Calculated properties

Compound; Symmetry; System; Functional; Remark; Result
orthorhombic rhodium germanide; -; crystal structure from r2SCAN, cell edges b, a, c in order of increasing length; r²SCAN+SOC + Boltzmann transport with a constant mean free path; "the same calculation in r2SCAN missed its lab check; so anisotropic that a polycrystal's value can lie far from the mean"; "nH(295 K) from the magnitude of the mean Hall coefficient 2.65 ×10²² cm⁻³; Hall mobility at 295 K normalized to a 1 nm mean free path 1.66 cm² V⁻¹ s⁻¹"
La,Ti-codoped m-Hf₀.₅Zr₀.₅O₂ (P21/c), 12.5% La and 6.25% Ti per cation site, compensating V_O on 3.12% of O sites; -; zero stress, one Hf₁₃Zr₁₃La₄Ti₂O₆₂ special quasirandom structure (SQS); r²SCAN+rVV10; not checked against measurements; "shortest lattice parameter of the pseudocubic cell 5.164 Å; intermediate-length cell edge in the pseudocubic setting 5.213 Å; longest pseudocubic axis 5.341 Å"
InGaZnO4; P2/m; Al on Ga's site next to interstitial O, Ga and Zn ordered in rows, charge +2, C1 symmetry; RPBE at r²SCAN's lattice; -; "interatomic distance d_O–O from the defect O, averaged over 2 adjacent O atoms 1.476 Å; average Al–O bond length over 3 bonds to the defect Al 1.791 Å"
gas-phase reaction SiH3(NMe2) + NH3 → SiH2(NH2)(NMe2) + H2; -; -; CCSD(T)//PBE0-D3(BJ); "not checked against measurements; the barrier from the reactants' complex may be much higher"; single-step enthalpy barrier at 298 K from separated reactants 153.2 kJ mol⁻¹
gas-phase dissociative ionization e⁻ + SnH(vinyl) → Sn(vinyl)⁺ + H + 2 e⁻; -; -; ωB97M-V//ωB97X-D3(BJ); not checked against measurements; 0 K thermochemical threshold energy 9.31 eV
HfO2; Pca21; C on O's site next to a vacancy of O, charge -1, spin 1/2, on the O site with 3 Hf at a mean 2.10 Å and the O site with 4 Hf at a mean 2.18 Å, about C1 symmetry, nucleus: O with 4 Hf at 2.13 to 2.27 Å, 2.15 Å from the atom with the most spin; HSE06; "this charge is never the stable one; the electron may be partly the host's own"; p-projected spin magnetization within the atom's PAW sphere 0.010 electrons
one Cl atom replacing one O atom in amorphous In-Ga-Zn oxide (In:Ga:Zn atomic ratio 3:2:1); -; on a fourfold O site with Ga (1.88, 1.89 Å) and In (2.25, 2.29 Å) neighbors in the pristine host, Fermi energy at the conduction band edge, with respect to ½Cl₂ and ½O₂; HISS; "a learned potential made the glass; not checked against measurements; one site in one model"; "E_form, charge state +1 3.38 eV; E_form, charge state -1 3.17 eV"
reaction Mo(NH2)(Cp)* → Mo(Cp)* + NH2* on Mo/N-terminated β-Mo2N(001); -; -; r²SCAN+rVV10//rev-vdW-DF2; the same calculation in rev-vdW-DF2 missed its lab check; activation energy from the adsorbed reactant 1.00 eV